{"compound": "In2PSb", "space_group": "P3m1", "system": "(11-20) surface, 8.9 Å film", "method": "PBE", "electron affinity [eV]": 3.96}